First-principles data

* VBr₂ [C2/m]: r2SCAN+rVV10//rev-vdW-DF2 (remark: not checked against measurements; open d shells are described poorly without a U) energy of formation (from solid V and Br₂ gas) -1.50 eV/atom
* TiN(111), with a full layer of O in the places of the next N, and H on one O in three, reaction O-H* + MoO2Cl2 → O-MoO2Cl* + HCl at a full inhibitor layer of trimethoxy(propyl)silane (bound by Si(nPr)(OMe)3 + H* → SiC5H13O2* + CH4O; 1.8 per nm²), 1.62 nm² cell, gas at 10 Pa: transition-state theory on rev-vdW-DF2//r2SCAN+rVV10 (remark: not checked against measurements; from a constrained structure, not a true saddle; other bonds change too; the products lie above the transition state; with estimated vibrations) log10 of the reaction probability per collision (400 °C) -4.6
* bare Ru(0001) versus methylated amorphous SiO2 (a model of SiOCH), with 2.8 Si-CH3 and 1.4 OH per nm², initial uptake of bis(ethylcyclopentadienyl)ruthenium after the inhibitor diethyl sulfide (100 Pa; a layer with a one-molecule gap in each cell wherever it stays), precursor at 10 Pa: transition-state theory on rev-vdW-DF2//r2SCAN+rVV10 (no better than guessing on published processes) (remark: this method missed its lab check on sticking probabilities; first steps on ideal surfaces, not a film's selectivity; one patch of a glass that a learned potential made; the slab may have a lower form; this approach missed its lab check on selectivity; uptake on Ru(0001) is rough; uptake on SiOCH may be too high) log10 of the uptake rate on Ru(0001) over that on SiOCH (250 °C) 15.5, log10 of the uptake rate on Ru(0001) over that on SiOCH (350 °C) 12.3
* methylated amorphous SiO2 (a model of SiOCH), with 2.8 Si-CH3 and 1.4 OH per nm², reaction O-H* + EtI → O-C2H5* + HI (EtI = iodoethane), 1.45 nm² cell: rev-vdW-DF2//r2SCAN+rVV10 (remark: not checked against measurements; one patch of a glass that a learned potential made; the slab may have a lower form) reaction energy (from the separated reactants to the adsorbed products) -0.05 eV, reaction energy (from the separated reactants to the separated products) 0.23 eV, desorption energy of the gaseous product 0.29 eV